DFT results

Calculations on orthorhombic SrCaZnSbAs (Cmc2₁, No. 36) with r2SCAN+rVV10 yield a root-mean-square displacement of strontium atoms along a at 298 K of 0.099 Å, an rms displacement u_rms of Sr along [010] at T = 298 K of 0.107 Å, an rms displacement of Sr along c at 298 K of 0.135 Å, a root-mean-square displacement of calcium atoms along a at 298 K of 0.096 Å, an rms displacement u_rms of Ca along [010] at T = 298 K of 0.118 Å and an rms displacement of Ca along c at 298 K of 0.097 Å.

With r2SCAN+rVV10, we obtain for α-bismuth selenide an rms displacement of Bi along c at 298 K of 0.136 Å, a root-mean-square displacement of bismuth perpendicular to the c axis at 298 K of 0.102 Å, an rms displacement of Se along c at 298 K of 0.122 Å and a root-mean-square displacement of selenium perpendicular to the c axis at 298 K of 0.099 Å.

With r2SCAN+U, we obtain for Sr2MnGaO5 (Ima2) a root-mean-square displacement of strontium atoms along a at 298 K of 0.073 Å, an rms displacement u_rms of Sr along [010] at T = 298 K of 0.083 Å, an rms displacement of Sr along c at 298 K of 0.082 Å, a root-mean-square displacement of manganese atoms along a at 298 K of 0.108 Å, an rms displacement u_rms of Mn along [010] at T = 298 K of 0.055 Å and an rms displacement of Mn along c at 298 K of 0.054 Å.

With DFT (r2SCAN), we obtain for tetragonal terbium arsenate (I4₁/amd, No. 141) an rms displacement of Tb along c at 298 K of 0.057 Å, a root-mean-square displacement of terbium perpendicular to the c axis at 298 K of 0.068 Å, an rms displacement of As along c at 298 K of 0.053 Å, a root-mean-square displacement of arsenic perpendicular to the c axis at 298 K of 0.067 Å, an rms displacement of O along c at 298 K of 0.076 Å and a root-mean-square displacement of oxygen perpendicular to the c axis at 298 K of 0.097 Å.

Calculations on monoclinic ordered Hf₀.₅Ti₀.₅S₂ (C2/m, No. 12) with r2SCAN+rVV10 yield a root-mean-square displacement of hafnium atoms along a at 298 K of 0.115 Å, an rms displacement u_rms of Hf along [010] at T = 298 K of 0.073 Å, an rms displacement of Hf along c at 298 K of 0.090 Å, a root-mean-square displacement of titanium atoms along a at 298 K of 0.124 Å, an rms displacement u_rms of Ti along [010] at T = 298 K of 0.121 Å and an rms displacement of Ti along c at 298 K of 0.098 Å.

With r2SCAN+rVV10, we obtain for orthorhombic CsLuCdTe₃ (Cmcm, No. 63) a root-mean-square displacement of cesium atoms along a at 298 K of 0.150 Å, an rms displacement u_rms of Cs along [010] at T = 298 K of 0.144 Å, an rms displacement of Cs along c at 298 K of 0.180 Å, a root-mean-square displacement of lutetium atoms along a at 298 K of 0.104 Å, an rms displacement u_rms of Lu along [010] at T = 298 K of 0.132 Å and an rms displacement of Lu along c at 298 K of 0.107 Å.

With DFT (r2SCAN), we obtain for CaCu4P2 (P42/mnm) an rms displacement of Ca along c at 298 K of 0.078 Å, a root-mean-square displacement of calcium perpendicular to the c axis at 298 K of 0.077 Å, an rms displacement of Cu along c at 298 K of 0.092 Å, a root-mean-square displacement of copper perpendicular to the c axis at 298 K of 0.091 Å, an rms displacement of P along c at 298 K of 0.070 Å and a root-mean-square displacement of phosphorus perpendicular to the c axis at 298 K of 0.078 Å.

With DFT (r2SCAN), we obtain for orthorhombic iron germanium sulfide (Pnma, No. 62) a root-mean-square displacement of sulfur atoms along a at 298 K of 0.093 Å, an rms displacement u_rms of S along [010] at T = 298 K of 0.095 Å and an rms displacement of S along c at 298 K of 0.087 Å.

Calculations on tetragonal YbRu₂P₂ (I4/mmm, No. 139) with DFT (r2SCAN) yield an rms displacement of Yb along c at 298 K of 0.068 Å, a root-mean-square displacement of ytterbium perpendicular to the c axis at 298 K of 0.081 Å, an rms displacement of Ru along c at 298 K of 0.070 Å, a root-mean-square displacement of ruthenium perpendicular to the c axis at 298 K of 0.051 Å, an rms displacement of P along c at 298 K of 0.070 Å and a root-mean-square displacement of phosphorus perpendicular to the c axis at 298 K of 0.062 Å.

Calculations on monoclinic Sr₃P₃N₇ (P2/c, No. 13) with DFT (r2SCAN) yield a root-mean-square displacement of strontium atoms along a at 298 K of 0.075 Å, an rms displacement u_rms of Sr along [010] at T = 298 K of 0.089 Å, an rms displacement of Sr along c at 298 K of 0.085 Å, a root-mean-square displacement of phosphorus atoms along a at 298 K of 0.059 Å, an rms displacement u_rms of P along [010] at T = 298 K of 0.061 Å and an rms displacement of P along c at 298 K of 0.059 Å.

Calculations on orthorhombic NaLuCl₄ (Pbcn, No. 60) with r2SCAN+rVV10 yield a root-mean-square displacement of sodium atoms along a at 298 K of 0.173 Å, an rms displacement u_rms of Na along [010] at T = 298 K of 0.152 Å, an rms displacement of Na along c at 298 K of 0.168 Å, a root-mean-square displacement of lutetium atoms along a at 298 K of 0.142 Å, an rms displacement u_rms of Lu along [010] at T = 298 K of 0.128 Å and an rms displacement of Lu along c at 298 K of 0.117 Å.

Calculations on trigonal SrCaAg₂As₂ (P3̄m1, No. 164) with DFT (r2SCAN) yield an rms displacement of As along c at 298 K of 0.136 Å and a root-mean-square displacement of arsenic perpendicular to the c axis at 298 K of 0.090 Å.

Calculations on RbMgI3 (Pnma) with r2SCAN+rVV10 yield a root-mean-square displacement of rubidium atoms along a at 298 K of 0.182 Å, an rms displacement u_rms of Rb along [010] at T = 298 K of 0.158 Å, an rms displacement of Rb along c at 298 K of 0.166 Å, a root-mean-square displacement of magnesium atoms along a at 298 K of 0.154 Å, an rms displacement u_rms of Mg along [010] at T = 298 K of 0.141 Å and an rms displacement of Mg along c at 298 K of 0.148 Å.

Calculations on orthorhombic Sr₂ZnP₂ (Cmc2₁, No. 36) with r2SCAN+rVV10 yield a root-mean-square displacement of phosphorus atoms along a at 298 K of 0.082 Å, an rms displacement u_rms of P along [010] at T = 298 K of 0.098 Å and an rms displacement of P along c at 298 K of 0.098 Å.

Calculations on Sr2MnMoO6 (P21/c) with r2SCAN+U yield a root-mean-square displacement of molybdenum atoms along a at 298 K of 0.062 Å, an rms displacement u_rms of Mo along [010] at T = 298 K of 0.063 Å, an rms displacement of Mo along c at 298 K of 0.064 Å, a root-mean-square displacement of oxygen atoms along a at 298 K of 0.093 Å, an rms displacement u_rms of O along [010] at T = 298 K of 0.099 Å and an rms displacement of O along c at 298 K of 0.096 Å.

With DFT (r2SCAN), we obtain for Mn2VS4 (P-1) a root-mean-square displacement of manganese atoms along a at 298 K of 0.109 Å, an rms displacement u_rms of Mn along [010] at T = 298 K of 0.087 Å, an rms displacement of Mn along c at 298 K of 0.085 Å, a root-mean-square displacement of vanadium atoms along a at 298 K of 0.092 Å, an rms displacement u_rms of V along [010] at T = 298 K of 0.082 Å and an rms displacement of V along c at 298 K of 0.085 Å.